Calculated properties

r2SCAN+D3(BJ) predicts that N(B) in ThB2C (R-3m) (substituted fraction x = 1/12) has a density of electronic states g(E) within roughly 0.4 eV on either side of the Fermi level of 0.280 states/eV per atom.
revPBE gives Nb(W) in IrWO5 (Amm2) (substituted fraction x = 1/4) a density of electronic states g(E) within roughly 0.4 eV on either side of the Fermi level of 0.263 states/eV per atom.
GFN1-xTB (tight binding) gives ordered Ge0.25Si0.75 (R-3) a density of electronic states g(E) within roughly 0.4 eV on either side of the Fermi level of 0.217 states/eV per atom.
PBEsol gives Pd(Ni) (6-fold site) in AuBe5-type ZrNi5 (with 20% palladium) (remark: doubtful) a density of electronic states g(E) within roughly 0.4 eV on either side of the Fermi level of 1.137 states/eV per atom and a DOS spin polarization near EF of -18.73 %.
r2SCAN predicts that Ge substituting for Si (10-fold site) in Ti3NiSi4 (Pm) (6.25% Ge) has a density of electronic states g(E) within roughly 0.4 eV on either side of the Fermi level of 0.510 states/eV per atom.
LDA gives Ge7C (P3m1) a density of electronic states g(E) within roughly 0.4 eV on either side of the Fermi level of 0.140 states/eV per atom.
LDA gives Ag(Bi) in KBi2 (Fd-3m) (substituted fraction x = 1/16) (remark: doubtful: the k-mesh, or the interpolation on it, may be too coarse) a density of electronic states g(E) within roughly 0.4 eV on either side of the Fermi level of 0.272 states/eV per atom.
PBE gives N(O) (site 1 of 8) in MoCr3O8 (Pm) (with 6.25% nitrogen) (remark: doubtful: the cells may differ in a second way, such as a distortion that only some of them made, so their differences needn't come from the stated change) a density of electronic states g(E) within roughly 0.4 eV on either side of the Fermi level of 0.307 states/eV per atom, a DOS spin polarization near EF of 78.88 %, a total spin moment per cell of 13.02 μ_B and a largest local spin magnetic moment μ_spin of 1.982 μ_B.